Calculated properties

Q: What does RPBE//r2SCAN+rVV10 give for the reaction Zr* + F* + Htfac(g) → Zr(tfac)* + HF(g) (tfac = trifluoroacetylacetonate) at a top Zr atom (originally bonded to 6 F; already out on the surface, 6.4 Å from its lattice site) on fluorinated monoclinic ZrO2(-111) surface at a F coverage of 18.0 nm⁻² (reconstructed surface, 1.33 nm² cell) (remark: not checked against measurements; the surface has many rebuilt forms, and lower ones may exist; the surface is metastable, as it has a lower form)?
A: The energy change on ligand uptake is 0.60 eV.

Q: What does RPBE//r2SCAN+rVV10 give for the reaction Hf* + Cl* + CH3COOH(g) → Hf(CH3COO)* + HCl(g) at a top Hf atom (originally bonded to 4 O and 3 Cl) on chlorinated m-HfO2(-111) with 9.2 Cl/nm² (1.31 nm^2 surface supercell) (remark: not checked against measurements; includes the strain of a crowded layer; may include a rearrangement of the surface)?
A: The energy change on ligand uptake is -2.14 eV.

Task: estimate the RPBE//r2SCAN+rVV10 result for the reaction Ga(C2H5)2* + F* + Zn(C2H5)2(g) → Ga(C2H5)3* + ZnF(C2H5)(g) at a top Ga atom (originally bonded to 6 F) on six-coordinated surface site of GaF3(01-12) (2.01 nm^2 surface supercell) (remark: not checked against measurements; a state may be metastable).
Answer: energy change on ligand uptake 0.35 eV

Task: estimate the RPBE//r2SCAN+rVV10 result for the reaction Sc(PMe3)* + PMe3(g) → Sc(PMe3)2* at a top Sc atom (originally bonded to 6 F) on ScF3(100) at its sixfold site (1.62 nm² cell) (remark: not checked against measurements; a state may be metastable).
Answer: energy change on ligand uptake 1.05 eV

Q: What does RPBE//r2SCAN+rVV10 give for the reaction La* + Cl* + Hdmae(g) → La(dmae)* + HCl(g) (dmae = 2-dimethylaminoethoxide) at a top La atom (originally bonded to 8 Cl) on (10-10)-oriented LaCl3 surface (1.96 nm^2 surface supercell) (remark: not checked against measurements)?
A: The energy change on ligand uptake is 0.45 eV.

Task: estimate the HSE06-D3(BJ)//r2SCAN+rVV10 result for the reaction Ni(THF)* + THF(g) → Ni(THF)2* at the added Ni atom (originally bonded to 4 Cl) on NiCl2(10-14) with one added NiCl2 unit (1.44 nm^2 surface supercell) (remark: not checked against measurements).
Answer: energy change on ligand uptake -1.07 eV

Task: estimate the rev-vdW-DF2//r2SCAN+rVV10 result for the reaction Sn* + CH3CN(g) → Sn(CH3CN)* at a top Sn atom (originally bonded to 6 F) on SnF4(001) (1.65 nm² cell) (remark: not checked against measurements).
Answer: energy change on ligand uptake -1.14 eV

Q: What does RPBE//r2SCAN+rVV10 give for the reaction Hf(C2H5)3* + F* + C2H6(g) → Hf(C2H5)4* + HF(g) at a top Hf atom (originally bonded to 6 F) on a-HfF4 (1.39 nm^2 surface supercell) (remark: not checked against measurements; one site of one small amorphous model)?
A: The energy change on ligand uptake is 2.43 eV.

Q: What does ωB97M-V//r2SCAN+rVV10 give for the reaction Hf(tfac)2* + F* + Htfac(g) → Hf(tfac)3* + HF(g) (tfac = trifluoroacetylacetonate) at a top Hf atom (originally bonded to 6 F) on HfF4(100) (1.52 nm² cell) (remark: not checked against measurements; a state may be metastable; crowded by its periodic images)?
A: The energy change on ligand uptake is -0.18 eV.

Task: estimate the ωB97M-V//r2SCAN+rVV10 result for the reaction Sn* + Hdmae(g) → Sn(dmae)* + H* (on O) (dmae = 2-dimethylaminoethoxide) at a top Sn atom (originally bonded to 5 O) on clean rutile SnO2(110) surface (1.29 nm^2 surface supercell) (remark: not checked against measurements; a state may be metastable; sensitive to the slab's thickness).
Answer: energy change on ligand uptake -3.55 eV

Task: estimate the rev-vdW-DF2//r2SCAN+rVV10 result for the reaction Al(Me2amd)2* + F* + H(Me2amd)(g) → Al(Me2amd)3* + HF(g) (Me2amd = N,N'-dimethylacetamidinate) at a top Al atom (originally bonded to 6 F) on six-coordinate site of α-AlF3(01-12) (1.92 nm^2 surface supercell) (remark: not checked against measurements; a state may be metastable).
Answer: energy change on ligand uptake 1.15 eV

Task: estimate the HSE06-D3(BJ)//r2SCAN+rVV10 result for the reaction HfH3* + F* + SiH4(g) → HfH4* + SiH3F(g) at a top Hf atom (originally bonded to 6 F) on amorphous HfOF2 (1.39 nm² cell) (remark: not checked against measurements; one site of one small amorphous model).
Answer: energy change on ligand uptake 0.64 eV

Task: estimate the ωB97M-V//r2SCAN+rVV10 result for the reaction Al(dmae)2* + F* + Hdmae(g) → Al(dmae)3* + HF(g) (dmae = 2-dimethylaminoethoxide) at a top Al atom (originally bonded to 3 O and 3 F) on fluorinated α-Al2O3 (0001) surface with an F coverage of 15.3 nm⁻² (1.37 nm^2 surface supercell) (remark: not checked against measurements; a state may be metastable; crowded by its periodic images).
Answer: energy change on ligand uptake 0.44 eV

Task: estimate the RPBE//r2SCAN+rVV10 result for the reaction Zr(acnac)2* + F* + Hacnac(g) → Zr(acnac)3* + HF(g) (acnac = 4-iminopent-2-en-2-olate) at the added Zr atom (originally bonded to 6 F) on β-ZrF4(100) decorated with a single ZrF4 unit (1.54 nm^2 surface supercell) (remark: not checked against measurements; a state may be metastable).
Answer: energy change on ligand uptake 1.16 eV

Q: What does RPBE//r2SCAN+rVV10 give for the reaction TiH2* + F* + SiH4(g) → TiH3* + SiH3F(g) at a top Ti atom (originally bonded to 4 O and 2 F) on fluorinated anatase TiO2(101) at 10.3 F/nm² (1.16 nm^2 surface supercell) (remark: not checked against measurements; a state may be metastable)?
A: The energy change on ligand uptake is 1.37 eV.

Task: estimate the ωB97M-V//r2SCAN+rVV10 result for the reaction Y(acac)2* + F* + Sn(acac)2(g) → Y(acac)3* + SnF(acac)(g) at the added Y atom (originally bonded to 6 F) on YF3(010) with one added YF3 unit (1.66 nm² cell) (remark: not checked against measurements).
Answer: energy change on ligand uptake -0.16 eV